[DFT (r2SCAN)] B4 ZnO, gallium substituting for zinc next to silver substituting for zinc (Ga_{Zn}–Ag_{Zn}), defect charge of 0 (remark: such values missed their lab check, which had only other elements): initial-state Zn 2p binding-energy shift from the perfect crystal (one atom 3.6 Å from the defect's centre) = -0.14 eV, initial-state Zn 2p binding-energy shift from the perfect crystal (one atom 4.2 Å from the defect's centre) = -0.14 eV, initial-state Zn 2p binding-energy shift from the perfect crystal (mean over 2 atoms 4.3 Å from the defect's centre, the lower in value of 2 sorts there) = -0.19 eV, initial-state Zn 2p binding-energy shift from the perfect crystal (mean over 3 atoms 4.3 Å from the defect's centre, the higher in value of 2 sorts there) = 0.23 eV, initial-state Zn 2p binding-energy shift from the perfect crystal (one atom 4.8 Å from the defect's centre) = -0.21 eV